DFT results

When ScHfRuCu (space group No. 99) is calculated with DFT-r2SCAN, the 450 nm reflectance is 44 %, the 550 nm reflectance is 47 %, the 633 nm reflectance is 50 % and the 650 nm reflectance is 51 %.

We ran r2SCAN + spin-orbit coupling on Cu3AuS2 (space group R-3m) and found that its magnitude of the valence-band spin splitting is 0.00 meV, its valence-band spin-splitting coefficient α is 0.00 eV Å, its spin-orbit-induced spin splitting in the conduction band is 0.00 meV and its spin-splitting coefficient α$_{CB}$ is 0.00 eV Å.

We ran DFT-r2SCAN on CaScCo$_{4}$ (space group No. 216) and found that its occupation n_3d per Sc atom is 2.0, its normalized first moment of the occupied Sc 3d projected density of states about E$_{F}$ is -2.04 eV, its occupation n_3d per Co atom is 7.8 and its normalized first moment of the occupied Co 3d projected density of states about E$_{F}$ is -2.52 eV.

We ran DFT-r2SCAN on AgHg$_{2}$F$_{6}$ (space group No. 136) and found that its computed E$_{g}$ is 0.85 eV.

We ran r2SCAN+U+rVV10 on PbMnInBr$_{5}$ (space group No. 15) and found that its net spin moment is 0.00 μ_B/atom.

We ran DFT-r2SCAN on La$_{2}$Zn$_{3}$InGa$_{4}$ (space group No. 115) and found that its partial DOS of Ga 4p states at E$_{F}$ per eV and Ga atom is 0.27.

We ran DFT-r2SCAN on CuCoS2 (space group P21/m) and found that its average volume of copper atoms by Bader partitioning is 17.5 Å^3, its average volume of cobalt atoms by Bader partitioning is 9.1 Å^3 and its average volume of sulfur atoms by Bader partitioning is 18.8 Å^3.

We ran DFT-r2SCAN on CrPd$_{12}$Ag$_{3}$ (space group No. 123) and found that its average net Bader charge per Cr atom is 1.05 e, its average net Bader charge per Pd atom is -0.13 e and its average net Bader charge per Ag atom is 0.16 e.